At the r2SCAN+D3(BJ)-ATM level, orthorhombic AgAuSe₂Sr₂Te₄Y₂ (Amm2) (remark: doubtful: it includes the strain energy of another functional's geometry) shows a formation energy of -1.52 eV per atom.
At the DFT-PBEsol level, AgAuSnO2 (C2/c) shows a formation energy of -0.57 eV per atom.
Experiment gives LiIO3 (P63) a formation enthalpy of -120.31 kcal/mol (298 K). According to DFT (LDA), orthorhombic lithium iodate (Pmn2₁) (remark: doubtful: it includes the strain energy of another functional's geometry) has a formation energy of -1.07 eV per atom.
At the DFT-PBEsol level, cubic Ga₄IrRu₃ (Im-3m) shows a formation energy of -0.36 eV per atom.
According to RPA@r2SCAN, InScB2N4 (I-42m) has a formation energy of -0.43 eV per atom.
At the DFT-HSE06 level, orthorhombic MoRhW₆ (Cmmm) shows a formation energy of 0.11 eV per atom.
At the DFT-PBEsol level, tetragonal CaIn₃Sc₂ (P4/mmm) shows a formation energy of -0.48 eV per atom.
At the DFT-r2SCAN level, orthorhombic AsIn₃P₂ (Imm2) shows a formation energy of -0.37 eV per atom.
At the SCAN level, tetragonal Bi₄Hg₂SiSn (I-4) (remark: doubtful: it includes the strain energy of another functional's geometry) shows a formation energy of 0.18 eV per atom.
According to PBEsol+D3(BJ), orthorhombic As₂GeK₂ (Ibam) has a formation energy of -0.39 eV per atom.
According to DFT-r2SCAN, In3Ga2AlSb6 (C222) has a formation energy of -0.23 eV per atom.
According to MS2, cubic CuInMgPt (F-43m) (remark: doubtful: it includes the strain energy of another functional's geometry) has a formation energy of -0.42 eV per atom.